low-cristobalite SiO2(101) carrying 4.9 single silanol (≡Si–OH) sites per nm², etch step (*O)SiF2(CH3) + HF(g) + H2O(g) → *OH + H2O(g) + SiF3(CH3)(g) (HF breaking the last Si-O back bond, with H2O as the proton's relay), cell area 1.63 nm² | transition-state theory on RPBE//r2SCAN+rVV10 (remark: r2SCAN+rVV10 missed its lab check on barriers) | base-10 logarithm of the first-order rate constant in s⁻¹ for reaction of the adsorbed reactant at 25 °C: -8.6 | base-10 logarithm of the first-order rate constant in s⁻¹ for reaction of the adsorbed reactant at 250 °C: 0.3 | base-10 logarithm of the first-order rate constant in s⁻¹ for reaction of the adsorbed reactant at 600 °C: 5.1